AlB2-type MgB2 in P6/mmm, Na substituting for Mg, 1 in 8
functional: LDA+SOC
density of electronic states g(E) within roughly 0.4 eV on either side of the Fermi level: 0.233 states/eV per atom

In<sub>2</sub>GaAl<sub>2</sub>As<sub>5</sub> (100) surface in #5, 18.5-Å-thick slab
functional: DFT (r2SCAN)
calculated minimum vertical band gap: 1.298 eV

BaZn<sub>2</sub> (110) surface in #74, 8.4-Å-thick slab
functional: AM05
remark: doubtful: it includes the strain energy of another functional's geometry
specific surface energy: 1.04 J/m2

HfZrS<sub>3</sub>Se in #12, atomically thin sheet, 1 ML
functional: MGGAC
remark: doubtful
electron affinity χ: 5.39 eV

In<sub>7</sub>P<sub>2</sub>As<sub>4</sub>Sb in #160, neutral indium vacancy (site 1 of 7), relative to the pure elements, supercell of 42 atoms
functional: DFT (PBEsol)
remark: doubtful: it relaxed to a cell whose proportions differ from the given one's by over 8%
formation energy: 3.80 eV

NbTe<sub>2</sub> (niobium ditelluride) in #187
functional: DFT (LDA)
density of electronic states g(E) within roughly 0.4 eV on either side of the Fermi level: 0.792 states/eV per atom

rock salt gallium nitride (110) surface in #225, 13.4-Å-thick slab
functional: DFT (PBEsol)
remark: doubtful: the gap is so narrow that the bands may be crossed or inverted
calculated minimum vertical band gap: 0.048 eV
experiment: bulk GaN (wurtzite, P63mc): band gap 3.42 eV (300 K)

Sc<sub>2</sub>Mn<sub>3</sub>Ge (10-10) surface in #194, 12.7-Å-thick slab
functional: DFT (PBEsol)
specific surface energy: 2.22 J/m2

RbAlSbH in #160, neutral antimony vacancy, 32-atom supercell
functional: DFT (r2SCAN)
mean radial shift ⟨Δr⟩ of the defect's first neighbours (negative if inward): -0.127 Å
largest host-atom relaxation distance: 0.145 Å

NbCoP in #62
functional: PBEsol+DMFT
maximum PM-phase persistent d-shell moment: 0.154 Bohr magnetons
max. instantaneous d moment: 1.720 Bohr magnetons
mass enhancement m*/m: 1.256

MgSc<sub>2</sub>Se in #166
functional: DFT (r2SCAN)
density of electronic states g(E) within roughly 0.2 eV on either side of the Fermi level: 0.733 states/eV per atom
average v<sub>F</sub>: 3.196 10⁵ m/s

Ta<sub>2</sub>Co in #140
functional: PBEsol+DMFT
maximum PM-phase persistent d-shell moment: 0.094 Bohr magnetons
max. instantaneous d moment: 1.435 Bohr magnetons

Ge<sub>3</sub>Se<sub>4</sub> (110) surface in #12, 3.6-Å-thick slab
functional: DFT (PBEsol)
remark: doubtful
density of electronic states g(E) within roughly 0.2 eV on either side of the Fermi level: 0.449 states/eV per atom

Ga<sub>2</sub>BP<sub>3</sub> (11-20) surface in #156, 5.4-Å-thick slab
functional: TM
remark: doubtful: it includes the strain energy of another functional's geometry
specific surface energy: 0.82 J/m2

Nb<sub>2</sub>Co<sub>3</sub>Cu in #40
functional: DFT (PBEsol)
density of electronic states g(E) within roughly 0.4 eV on either side of the Fermi level: 1.408 states/eV per atom
DOS spin polarization near E<sub>F</sub>: -1.88 %
maximum local spin moment: 0.291 Bohr magnetons

β-BeH<sub>2</sub>O<sub>2</sub>, boron replacing beryllium, on 1 of 8 sublattice sites
functional: DFT (r2SCAN)
remark: doubtful
lattice parameter a: 4.613 Å

Mo<sub>2</sub>V<sub>2</sub>S<sub>5</sub>Se<sub>3</sub> in #6, antimony replacing vanadium (next to 1 S and 5 Se), on 1 of 4 sublattice sites
functional: r²SCAN+D3(BJ)
substitution energy: 4.74 eV

SnGeSi<sub>12</sub> in #160, neutral oxygen interstitial, relative to the pure elements, supercell of 56 atoms
functional: DFT (r2SCAN)
formation energy: -2.80 eV

Ag<sub>2</sub>TeI<sub>6</sub> in #148
functional: HSE06+D3
lattice parameter a: 7.446 Å
unit-cell edge length c: 20.66 Å
volumetric mass density: 5.550 g/cm^3
mean nearest-neighbour (NN) spacing: 2.954 Å
average bond length from Ag to its 6 closest atoms: 3.065 Å

FrK<sub>2</sub>As in #225
functional: r²SCAN+D4
ΔE<sub>f</sub>: -0.40 eV per atom

TiVW<sub>4</sub>N<sub>6</sub> in #6
functional: DFT (r2SCAN)
density of electronic states g(E) within roughly 0.4 eV on either side of the Fermi level: 0.426 states/eV per atom

LaRhPdP2 in P4/nmm, (100) surface, 6.3 Å film
functional: rVV10
density of electronic states g(E) within roughly 0.2 eV on either side of the Fermi level: 0.642 states/eV per atom

CsC2O2 in C2/m, neutral H interstitial, 40-atom cell
functional: WC
total spin moment m<sub>s</sub> of the cell: 1 Bohr magnetons
maximum local spin moment: 0.417 Bohr magnetons

beta-indium monoselenide, aluminum replacing indium, on 1 of 16 sublattice sites
functional: SevenNet-l3i5+D3(BJ) (machine-learned potential)
substitution energy: -0.30 eV

Ba<sub>3</sub>Sc<sub>2</sub>WO<sub>9</sub> in #164, neutral scandium vacancy, 30-atom supercell
functional: r²SCAN+rVV10
total spin moment m<sub>s</sub> of the cell: 3 Bohr magnetons
maximum local spin moment: 0.737 Bohr magnetons

Ag<sub>15</sub>InSn<sub>4</sub> in #123
functional: DFT (r2SCAN)
remark: doubtful
density of electronic states g(E) within roughly 0.4 eV on either side of the Fermi level: 0.319 states/eV per atom

Sr<sub>3</sub>EuMg<sub>4</sub>Bi<sub>8</sub> in #38
functional: DFT (r2SCAN)
ΔE<sub>f</sub>: -0.72 eV per atom

ilmenite-type magnesium titanate
functional: PBEsol0
calculated widest gap in the density of states around E<sub>F</sub>: 6.163 eV
calculated energy gap between occupied and unoccupied states: 6.163 eV
experiment: band gap 3.7 eV (298 K)

Zr<sub>4</sub>CN<sub>3</sub> in #2, neutral zirconium vacancy (site 5 of 5), relative to the pure elements, supercell of 32 atoms
functional: DFT (r2SCAN)
formation energy: 3.02 eV

Ni9Ge2As in P4/mmm, Bi substituting for Ge, 1 in 8
functional: r²SCAN+SOC
remark: doubtful: the average over energy may be far from the value at the Fermi level itself, and can even change the other way
density of electronic states g(E) within roughly 0.4 eV on either side of the Fermi level: 0.667 states/eV per atom

CaCo<sub>2</sub>As<sub>2</sub> (101) surface in #139, 7.4-Å-thick slab
functional: DFT (PBEsol)
mean nearest-neighbour (NN) spacing: 2.378 Å
slab thickness between the outermost nuclei: 6.500 Å
minimum nearest-neighbour distance: 2.209 Å

FePt<sub>3</sub>Ni<sub>12</sub> in #69, gold replacing nickel (next to 8 Ni and 4 Pt), on 1 of 24 sublattice sites
functional: DFT (r2SCAN)
lattice parameter a: 7.290 Å
lattice parameter b: 7.294 Å
unit-cell edge length c: 14.32 Å
average distance from the dopant site to its 12 nearest neighbors: 2.646 Å
volume change per atom: 2.003 %